Computed values

We ran PET-OMat-S (machine-learned potential) on Sb4Te3 [R-3m] (+1.8% shear strain between [11-20] and [0001]) and found that its E(ε) − E(0) is 0.499 meV/atom and its shear stress is 0.264 GPa.

When BiAsTe3 [C2/m] is calculated with DFT (LDA), the average volume per atom is 30.6 A^3/atom.

We ran SevenNet-0 (machine-learned potential) on ordered Mg0.4Hg0.6Te [I-4m2] ((001) biaxial strain, ε = +1.6%) and found that its average volume per atom is 36.3 A^3/atom.

When RuFe2Al3 [P4/mmm] is calculated with SevenNet-l3i5 (machine-learned potential), the C44 is 104.8 GPa, the Poisson's ratio from the Hill-averaged bulk and shear moduli is 0.286, the aggregate compressional wave velocity V_P is 6.832 km s⁻¹, the isotropic aggregate V_S is 3.739 km s⁻¹ and the Debye temperature (elastic) is 538.3 K.